Computed values

When potassium ditelluride (Pbam, orthorhombic) is calculated with r2SCAN+rVV10, the bulk modulus is 18 GPa. When DyPdCuSi₂ (I4̄m2, tetragonal) is calculated with r2SCAN, the density is 7.96 g/cm³, the energy above competing phases is -5 meV/atom and the states at Fermi level is 0.31 per eV per atom. When CoBO₃ (R3̄c, rhombohedral) is calculated with r2SCAN+U, the bulk modulus is 241 GPa. When Hf₄CN₃ (I4/mmm, tetragonal) is calculated with r2SCAN, the spin polarisation of the current, negative for the minority spin is 0.00 %, the lowest plasma frequency of any direction is 4.89 eV, the highest plasma frequency of any direction is 7.99 eV, the resistivity times mean free path is 10.0 10⁻¹⁶ Ω m², the resistivity times mean free path, along the best axis is 8.1 10⁻¹⁶ Ω m² and the resistivity times mean free path, along the worst axis is 19.4 10⁻¹⁶ Ω m². When WTe₅ (Cmcm, orthorhombic) is calculated with vdW-DF-cx, the volume is 29.7 Å³/atom. When NbV₃O₄(PO₄)₄ (I4, tetragonal) (temperature: 300) is calculated with Boltzmann equation in r2SCAN+U, the mean lattice thermal conductivity at 300 K by the Boltzmann equation in r2SCAN+U is 6.65 W/(m K), the lattice thermal conductivity in r2SCAN+U at 300 K in the worst direction is 2.57 W/(m K), the ratio of the lattice thermal conductivity in r2SCAN+U at 300 K in the best direction to that in the worst is 3.4, the mean width of the phonons, as a share of their frequency, in r2SCAN+U at 300 K is 1.5 % and the share of the lattice thermal conductivity that is tunnelling between modes at 300 K by the Boltzmann equation in r2SCAN+U is 8.12 %. When As2S3 (orpiment, P21/c) is measured, the formation enthalpy is -91.6 kJ/mol (298.15 K). When diarsenic trisulfide (C2, monoclinic) is calculated with r2SCAN+rVV10, the energy of formation is -0.16 eV/atom. We ran r2SCAN on MnHg₂In₄Pb₂ (C2/m, monoclinic) and found that its bulk modulus is 44 GPa. We ran a learned potential, on a structure that the potential relaxed and DFT didn't on Sc₂AlB₄S (P6̄m2, hexagonal) and found that its volume by a learned potential, on a structure that it relaxed and DFT didn't is 10.96 Å³ per atom, its formation energy by a learned potential, on a structure that it relaxed and DFT didn't is -0.792 eV per atom and its energy above rivals by a learned potential, on a structure that it relaxed and DFT didn't is 167 meV per atom. We ran r2SCAN on divanadium carbide (P4₂/mnm, tetragonal) and found that its mean ε2 of the transitions between bands from 800 to 2500 nm is 36.1, its mean absorption of a small sphere in water from 700 to 1350 nm is 4.8 μm² per μm³ and its mean absorption of a small sphere in water from 400 to 700 nm is 13.5 μm² per μm³. We ran r2SCAN0 on BaHf(BO₃)₂ (R3̄, rhombohedral) and found that its electronic permittivity is 2.97, its lowest optical vibration at Γ is 78 cm⁻¹ and its highest vibration at Γ, with the longitudinal shift is 1449 cm⁻¹. When niobium arsenide (I4₁md, tetragonal) is calculated with r2SCAN, the width of the hyperbolic range of photon energy is 0.00 eV, the chroma C* is 3, the lightness L* is 75, the redness a* is 2, the yellowness b* is 2 and the share of sunlight that a flat surface absorbs is 49 %. When InWO₄ (C2/c, monoclinic) (non-spin-polarized) is calculated with r2SCAN, the energy of formation is -2.05 eV/atom. When CuBS2 (I-42d) is calculated with a fit to the RPA's screening (on r2SCAN's bands), the inverse range of the screening is 1.39 Å⁻¹. When the (11-22) surface of Mo2SiAs (P-6m2) is calculated with PBEsol, the surface energy is 2.40 J/m2. When Tc₂Os₃C (P3̄m1, trigonal) is calculated with r2SCAN, the depth of absorption at 30.4 nm by TDDFT is 20.3 nm, the depth of absorption at 58.4 nm by TDDFT is 3.8 nm, the reflectance at 30.4 nm by TDDFT is 0.88 % and the reflectance at 58.4 nm by TDDFT is 40.2 %. We ran r2SCAN+rVV10 on CsInTe₂ (I4/mcm, tetragonal) and found that its shear modulus is 12 GPa and its Young's modulus is 29 GPa. When Rh3Ir5Sb8Se6S2 (R3) (gap: HSE06) is calculated with r2SCAN with the gap of HSE06, with independent particles, the thickness for an optical density of 3 at 193 nm is 45 nm, the film's refractive index n at 193 nm is 1.65 and the film's extinction coefficient k at 193 nm is 2.39. When Ga₄HfSe₆ (R3̄m, rhombohedral) (gap: own, wavelength: 248, period: 100, width: 30, height: 150) is calculated with Meep, on r2SCAN+D4, the wire-grid extinction ratio at 248 nm is 39.9 dB and the wire-grid transmittance at 248 nm is 41 %. We ran Boltzmann equation in PET-MAD, on a structure that the potential relaxed and DFT didn't, with Sb's mass set to 92.9 on AlSbO4 (I41md) (temperature: 300, mass of: Sb, mass: 92.9) and found that its share of the lattice thermal conductivity that is tunnelling between modes at 300 K by the Boltzmann equation in a learned potential, with one element's mass changed is 1.97 %, its share of the heat-carrying phonons' scattering that is by four-phonon collisions at 300 K by the Boltzmann equation in a learned potential, with one element's mass changed is 2.3 %, its free path beyond which half of the heat is carried at 300 K by the Boltzmann equation in a learned potential, with one element's mass changed is 58.9 nm, its lattice thermal conductivity along a at 300 K by the Boltzmann equation in a learned potential, with one element's mass changed is 26.05 W/(m K), its lattice thermal conductivity along b at 300 K by the Boltzmann equation in a learned potential, with one element's mass changed is 26.05 W/(m K) and its lattice thermal conductivity along c at 300 K by the Boltzmann equation in a learned potential, with one element's mass changed is 33.19 W/(m K). We ran r2SCAN on Na₂AgAl₄Si₂ (I4/mmm, tetragonal) and found that its shear modulus is 34 GPa and its Young's modulus is 83 GPa. We ran r2SCAN+U on silver titanate (P6₃cm, hexagonal) and found that its bulk modulus is 90 GPa. When HfZr₂O₃ (P3̄1m, trigonal) is calculated with r2SCAN, the net moment is 0.00 μB/atom. When a (112̄0) slab of Mg₄P₆N₁₂Te (P6₃mc, hexagonal) is calculated with r2SCAN, the surface energy is 1.29 J/m2. When RaF2 (Fm-3m) is calculated with PBE0, the static permittivity is 8.3. We ran r2SCAN on a (010) slab of TiSi₃₉C₄₀ (Pm, monoclinic) and found that its surface energy is 2.87 J/m2. We ran derived from AMSET without the carriers' screening of phonons (r2SCAN's bands fitted to HSE06's, with spin-orbit coupling), and from the phonons' Boltzmann equation (r2SCAN) on sulvanite-type Cu3VTe4 (P-43m) (temperature: 300) and found that its peak figure of merit with holes at 600 K for the lattice scaled from 300 K is 0.52. When GaAlP₂ (P6₃mc, hexagonal) is calculated with the Wannier-Mott model (on r2SCAN's masses and permittivity) (remark: by the Wannier-Mott model), the calculated binding energy of the exciton that the optical gap counts is 0.02 eV. When Rb2BaPb2UO9 (P-3c1) is calculated with HSE06, the energy of formation is -1.96 eV/atom. When MgAs₂ (I4₁22, tetragonal) is calculated with HSE06 with spin-orbit coupling where it matters, at 300 K, the density-of-states mass of the holes in HSE06 is 0.43 mₑ. We ran r2SCAN on Tl₃Sc₃Te₂Se₄ (C2/m, monoclinic) and found that its net moment is 0.00 μB/atom. When Li3Lu3Mo2O12 (Ia-3d) is calculated with r2SCAN+U, the shear modulus is 79 GPa and the Young's modulus is 201 GPa.